W2MoSi6 (tungsten molybdenum silicide) [C222, No. 21], neutral vacancy on the W sublattice, supercell of 36 atoms by LDA -> calculated energy gap between occupied and unoccupied states 0.000 eV
LaSO [Cmce], N substituting for S, 12.5% N by GGA-PBEsol -> calculated energy gap between occupied and unoccupied states 0.113 eV
ordered W0.5Mo0.5Se2 [P-3m1, No. 164], In-on-Mo substitution, 1/6 substitution by LDA -> calculated energy gap between occupied and unoccupied states 0.000 eV
Mo2S2SeTe [P3m1], neutral S vacancy (site 1 of 2), 24-atom cell by HSE (remark: doubtful: the step to a band edge, which was taken from another method's bands, may not hold here) -> calculated energy gap between occupied and unoccupied states 0.000 eV